First-principles data

PBEsol on HSE06 geometries predicts that C_O–W_Hf in baddeleyite-type hafnia (charge -1, spin 1/2, on the O site with 4 Hf at a mean 2.20 Å, about C1 symmetry, nucleus: W with 1 C at 1.85 Å and 6 O at 2.00 to 2.71 Å, part of the defect and with the most spin) (remark: transition-metal guests' couplings missed their lab check; much of the isotropic part may be the PAW potential's error; the PAW potential made test molecules' isotropic parts too large; the orbital term is left out, and may be large; the isotropic part lacks core polarization) has an isotropic ¹⁸³W hyperfine coupling a of -116 MHz.

DD-PBE0 on HSE06 geometries predicts that W on Zr's site in monoclinic ZrO2 in P21/c (charge +1, spin 1/2, about C1 symmetry, nucleus: W with 7 O at 1.91 to 2.24 Å, part of the defect and with the most spin) (remark: transition-metal guests' couplings missed their lab check; much of the isotropic part may be the PAW potential's error; the PAW potential made test molecules' isotropic parts too large; the orbital term is left out, and may be large; the isotropic part lacks core polarization) has an isotropic ¹⁸³W hyperfine coupling a of -188 MHz.